Relaxed structures from a DFT study of the aqueous cleavage of the Si-Si bond of SiF3-Si(OH)3 (a cluster model of silicon) by water; 3 further explicit waters

They can include metastable forms and fragments. Learned potentials proposed many of the starting structures.

The reactants' complex (3 F, 11 H, 7 O and 2 Si atoms, singlet), relaxed in B3LYP-D4 in a continuum of water:
23
pbc="F F F"
O -0.122 -0.445 1.116
Si -0.007 1.006 0.365
O 1.39 1.791 0.641
O -1.211 1.987 0.817
Si -0.171 0.537 -1.924
F -1.536 -0.208 -2.332
F 0.995 -0.432 -2.461
F -0.106 1.816 -2.896
O -2.686 -1.57 1.071
O 2.002 -1.974 0.725
O -3.645 0.957 0.631
O 3.55 0.249 0.06
H 0.636 -1.093 0.992
H -1.742 -1.293 1.092
H -2.156 1.654 0.744
H 2.656 -1.294 0.443
H -2.752 -2.179 0.321
H -4.005 1.041 -0.265
H 1.911 -2.57 -0.035
H -3.422 -0.003 0.735
H 2.236 1.309 0.452
H 3.825 0.32 -0.869
H 4.361 0.392 0.576

The products' complex (3 F, 11 H, 7 O and 2 Si atoms, singlet), relaxed in B3LYP-D4 in a continuum of water:
23
pbc="F F F"
O -1.55 -1.448 0.634
Si -1.111 -1.998 -0.869
O 0.467 -2.401 -0.6
O -1.323 -0.9 -2.041
Si 0.416 2.301 -0.67
F 1.234 0.832 -0.687
F -0.409 3.793 -0.635
F 1.741 3.06 -1.267
O 2.022 -1.614 1.563
O -0.702 1.664 -1.743
O 0.084 -0.092 2.187
O 0.268 2.161 1.005
H -2.484 -1.239 0.799
H 1.017 -2.637 -1.364
H -1.048 0.053 -1.928
H 1.583 -1.954 0.748
H 0.188 0.829 1.739
H -1.906 -3.176 -1.246
H -1.428 2.259 -1.983
H 2.821 -1.156 1.256
H -0.613 -0.582 1.65
H -0.214 2.881 1.441
H 0.947 -0.634 2.01

An intermediate (3 F, 11 H, 7 O and 2 Si atoms, singlet), relaxed in B3LYP-D4 in a continuum of water:
23
pbc="F F F"
O 2.259 0.169 -0.243
Si 1.068 -0.108 -1.381
O 0.383 1.364 -1.631
O 1.908 -0.517 -2.745
Si -0.366 -1.796 -0.608
F -0.894 -3.039 -1.545
F 1.029 -2.727 -0.189
F -1.8 -0.914 -1.03
O 1.357 1.26 2.117
O -2.003 1.635 -0.195
O -0.886 -1.787 1.005
O -1.091 0.616 2.011
H 2.82 -0.584 0
H -0.434 1.602 -1.142
H 1.408 -0.773 -3.536
H 1.752 0.923 1.275
H 1.504 2.219 2.11
H -2.304 0.788 -0.588
H -2.731 2.269 -0.29
H -1.068 -0.349 1.692
H -0.095 0.919 2.077
H -0.313 -2.301 1.597
H -1.503 1.131 1.239

The products' complex (3 F, 11 H, 7 O and 2 Si atoms, singlet), relaxed in B3LYP-D4 in a continuum of water:
23
pbc="F F F"
O 1.58 2.376 -0.553
Si 0.263 2.504 0.385
O -1.058 1.745 -0.305
O 0.025 4.117 0.507
Si -1.39 -2.087 -0.197
F -2.127 -2.786 -1.464
F -2.519 -2.725 0.863
F -0.374 -1.236 -1.229
O 2.152 -0.127 -1.292
O 2.145 -1.24 1.339
O -0.102 -2.82 0.531
O -1.963 -0.513 0.321
H 1.844 1.471 -0.875
H -1.349 1.998 -1.198
H -0.689 4.452 1.071
H 1.302 -0.585 -1.447
H 2.708 -0.321 -2.062
H 2.345 -0.812 0.484
H -2.645 -0.432 1.011
H -0.327 -3.42 1.259
H 1.381 -1.812 1.123
H -1.576 0.414 0.041
H 0.374 1.838 1.69

An intermediate (3 F, 11 H, 7 O and 2 Si atoms, singlet), relaxed in B3LYP-D4 in a continuum of water:
23
pbc="F F F"
O -0.025 1.357 0.375
Si -0.853 0.325 -0.74
O -2.06 1.261 -1.334
O 0.119 0.105 -2.034
Si -1.438 -1.622 0.461
F -1.628 -3.106 -0.223
F -3.081 -1.264 0.126
F -1.78 -1.651 2.071
O 0.279 -1.923 0.763
O 0.648 3.714 -0.221
O 1.976 -1.739 -1.397
O 1.503 0.17 1.929
H 0.248 2.331 0.118
H -2.856 1.387 -0.796
H 0.858 -0.554 -1.929
H 0.472 -2.751 1.235
H 1.163 -0.727 1.664
H 1.256 3.721 -0.979
H -0.115 4.245 -0.504
H 1.95 -2.538 -1.945
H 1.45 -1.96 -0.59
H 0.651 0.937 1.085
H 1.264 0.282 2.863

An intermediate (3 F, 11 H, 7 O and 2 Si atoms, singlet), relaxed in B3LYP-D4 in a continuum of water:
23
pbc="F F F"
O 1.192 1.959 0.839
Si -0.169 1.106 1.17
O -0.753 1.669 2.609
O -1.309 1.466 0.048
Si 0.331 -1.178 1.339
F 1.115 -0.973 2.818
F -0.725 -2.25 1.969
F 1.666 -1.819 0.653
O -0.51 -1.631 -0.366
O -3.028 -0.649 -0.458
O 2.675 0.975 -1.232
O 0.695 -0.554 -2.413
H 1.759 1.656 0.087
H -0.208 1.547 3.402
H -2.02 0.811 -0.133
H -0.062 -1.228 -1.182
H -1.475 -1.406 -0.433
H -3.664 -0.927 0.221
H -3.513 -0.681 -1.298
H 3.105 1.628 -1.808
H 3.395 0.405 -0.916
H 0.094 0.054 -2.873
H 1.41 0.02 -2.046
